Simulation summary

wurtzite MnO (#186) by r²SCAN+U => average electron effective mass 0.36 m₀
C10H20Cl2CuN4O10 (P-1) by r²SCAN+rVV10 => average electron effective mass 22.00 m₀